Computed values

| Formula | System | Functional | Distance from the Be atom to its nearest neighbour, C (charge +4) [Å] | Displacement of the Be atom from the lattice site (charge +4) [Å] | Distance from the Be atom to its nearest neighbour, C (charge +3) [Å] | Displacement of the Be atom from the lattice site (charge +3) [Å] | Distance from the Be atom to its nearest neighbour, C (charge +2) [Å] | Displacement of the Be atom from the lattice site (charge +2) [Å] |
|---|---|---|---|---|---|---|---|---|
| 4H-SiC | beryllium substitutional on carbon, at the 2a Wyckoff position with 4 Si nearest neighbours, average distance 1.89 Å | HSE06 | 1.82 | 1.88 | 1.82 | 1.91 | 1.82 | 1.88 |